* first transition state for Zr-O bond cleavage by F⁻ in the ZrO2 cluster model Zr(OH)3-OZr(OH)3 in water, no further explicit waters, etchant at 1 mol/L, a path on which the metal first binds the new group; at this point: Zr-F forms: B3LYP-D4/C-PCM d(Zr–O) for the bond to the leaving group 1.973 angstrom, magnitude of the imaginary vibrational frequency 86 cm-1, bond-forming Zr–F distance 3.070 angstrom, angle between the incoming and leaving groups at the reaction center 91 deg
* fourth intermediate in the aqueous cleavage of the Zr-O bond of Zr(OH)3-OZr(OH)3 (a cluster model of ZrO2) by H3PO4, no further explicit waters, etchant at 1 mol/L, a path on which the metal first binds the new group; at this point: with the bond whole and a new group other than water on the metal: B3LYP-D4/C-PCM d(Zr–O) for the bond to the leaving group 2.131 angstrom